First-principles data

Formula, Space group, Case, Theory, Remark, Result
orthorhombic NiGe, -, -, r2SCAN, -, density 8.21 g/cm³; energy above competing phases -38 meV/atom; cohesive energy 4.53 eV/atom; states at Fermi level 0.28 per eV per atom
PbSb2O6-type MnSb2O6, -, "neutral O vacancy (V(O)), O-rich", r2SCAN+U, -, formation energy 3.84 eV
La2Ni2I, P63/mmc, -, "a learned potential, on slabs that it relaxed and DFT didn't", -, "mean surface energy of the equilibrium shape, from slabs that a learned potential relaxed and DFT didn't 0.83 J/m²; share of the equilibrium shape on its main form of face, from slabs that a learned potential relaxed and DFT didn't 40 %; flatness of the equilibrium shape, from slabs that a learned potential relaxed and DFT didn't 1.79; elongation of the equilibrium shape, from slabs that a learned potential relaxed and DFT didn't 1; sphericity of the equilibrium shape, from slabs that a learned potential relaxed and DFT didn't 0.89"
Pt/Rh(111) under −2% strain at 25 °C and 1 Pa, -, -, RPBE, counted from water less hydrogen, energy of adsorbed O 2.13 eV
PbAl(OH)2F3, P-1, -, DD-r2SCANH with spin-orbit coupling, -, theoretical band gap 7.28 eV
Tb5Ni2In, #65, -, r2SCAN, -, volume 25.4 Å³/atom
Pb2PdCl6, C2/m, -, r2SCAN, -, magnetic moment 0.00 μB/atom
MgHfN2, #166, (10-14) face, r2SCAN, -, surface energy 1.36 J/m2